Computed values

* orthorhombic IrPtGa₃ intermetallic in Pnc2, no. 30: r2SCAN density 12.60 g/cm³, cohesive energy 4.82 eV/atom, states at Fermi level 0.103 per eV per atom
* bcc Nb: r2SCAN density 8.57 g/cm³, energy above competing phases 0 meV/atom, cohesive energy 6.43 eV/atom, states at Fermi level 1.42 per eV per atom [lab value: density 8.57 g/cm³ (bc cubic, 293 K), cohesive energy 7.47 eV per atom (0 K)]
* orthorhombic LaMg₂Pd intermetallic in Cmcm, no. 63: r2SCAN net magnetic moment 0.0 μB per atom
* cubic Li₄SiSb₃ in Im3̄m, no. 229: r2SCAN width of the clear window above the lowest plasmon 0.07 eV, width of the hyperbolic range of photon energy 0.00 eV, chroma C* 1, lightness L* 98, redness a* 0.00, yellowness b* 1